## AlBeTa4 (P4/mcc, #124)
r²SCAN+rVV10 results
cell volume per atom: 15.8 Å^3/atom